Calculated properties

With PET-MAD-S 1.6 (machine-learned potential), we obtain for the potassium sodium cadmium fluoride K2NaCdF6 (I4/m) a bulk modulus B_0 of 43 GPa. With HISS+SOC, we obtain for the (110) intermetallic VMo surface (Pm-3m) (8.6 Å film) an electron work function of 4.74 eV. Calculations on the Vac_{Ir}[0] defect in iridium gallium oxide IrGaO4 (I4_1md) (24-atom cell) with LDA yield a DOS within ~0.4 eV of E_F of 0.553 states/eV per atom. With SevenNet-0 (machine-learned potential), we obtain for RhPd3As8 (R-3) an arithmetic mean of the Voigt and Reuss shear moduli of 18.21 GPa, a Hill Young's modulus E_H of 52.03 GPa, an elastic stiffness constant C11 of 143.7 GPa, an elastic stiffness constant C12 of 110.5 GPa, an elastic stiffness constant C13 of 108.5 GPa and an elastic stiffness constant C33 of 150.4 GPa. Calculations on the (100) intermetallic PtAuCuIn surface (I-4m2) (4.0 Å film) with PBEsol (remark: doubtful) yield an electron work function of 4.52 eV. Calculations on the (10-11) intermetallic TaW2Mo2 surface (R-3m) (11.2 Å film) with EAM (force field) yield a surface energy σ of 2.93 J m-2. With r2SCAN, we obtain for intermetallic Ba2IrCu (R3m) a unit-cell parameter a of 4.394 Å, a c-axis lattice parameter of 25.35 Å, a density of 6.232 g cm⁻³, a mean NN distance of 2.889 Å and a mean bond length at the Cu site for 3-fold coordination of 2.537 Å. With PBEsol, we obtain for the calcium gallium silicide Ca8Ga2Si (C2/m) a DOS within ~0.4 eV of E_F of 0.602 states/eV per atom. With r2SCAN, we obtain for the zirconium manganese silicide Zr6MnSi2 (P-62m) a DOS within ~0.4 eV of E_F of 1.022 states/eV per atom. Calculations on the Vac_{Ca}[0] defect in intermetallic CaLaNi4In2 (Pmm2) (32-atom cell) with r2SCAN yield an average outward breathing displacement of the defect's nearest neighbours of -0.093 Å and a largest displacement of a host atom of 0.357 Å. With r2SCAN, we obtain for TiV3C2AsP (Cm) a heat of formation of -0.83 eV per atom. Calculations on the Sb_{Ni} defect in hexagonal perovskite BaNiO3 (1 in 12) with PBE0 yield a total spin moment m_s of the cell of 1 Bohr magnetons and a max. atomic spin moment m_s of 0.689 Bohr magnetons. Calculations on the Cu_{Cd} defect (site 2 of 3) in ordered Mg0.125Cd0.875O (P3m1) (1 in 21) with HSE12s yield a max. atomic spin moment m_s of 0.848 Bohr magnetons. Calculations on GeSSe (Pccm) with LDA (remark: doubtful: it includes the strain energy of another functional's geometry) yield a heat of formation of -0.24 eV per atom. With HSE06, we obtain for K2VCl3F (Immm) (remark: not the ground state) a calculated band gap of 3.16 eV. With PBEsol, we obtain for V5GaAl2 (I4/mmm) a frequency of the lowest Γ-point optical mode (negative values denote imaginary frequencies) of 151.9 cm^-1. With r2SCAN, we obtain for the Cu_{Ta}[0] defect (14-fold site) in intermetallic Ta4Cu3 (P6/mmm) (28-atom cell, Cu-rich) an energy of formation of 1.01 eV. Calculations on the Co_{Fe}[0] defect (site 3 of 3) in intermetallic Fe3Co (I4/mmm) (32-atom cell, Fe-rich) with MACE-MPA-0 (machine-learned potential) yield an energy of formation of -0.07 eV. Calculations on the Vac_{Ga}[0] defect in intermetallic Mn2FeGa (P4/mmm) (32-atom cell, from the pure elements) with r2SCAN (remark: doubtful: it relaxed to a cell whose proportions differ from the given one's by over 8%) yield an energy of formation of 2.75 eV. With r2SCAN, we obtain for TiPtCoCu (P21/m) (remark: doubtful: the average over energy may be far from the value at the Fermi level itself, and can even change the other way) a DOS within ~0.4 eV of E_F of 0.723 states/eV per atom. Calculations on Cs2VCl4Br2 (I4/mmm) with r2SCAN yield a cell volume per atom of 31.7 Å^3/atom. Calculations on Li4Nb4S7O (Cm) with r2SCAN (remark: doubtful) yield an effective mass of electrons of 0.88 m_e. With HSE06+D3(BJ), we obtain for the hafnium tin platinum selenide HfSnPt2Se8 (P2/m) a calculated maximum gap around the Fermi energy of 0.499 eV and a calculated highest occupied to lowest unoccupied eigenvalue gap of 0.499 eV. With HSE06, we obtain for the (110) intermetallic ScHfIrCu surface (F-43m) (6.8 Å film) a calculated band gap of 0.00 eV.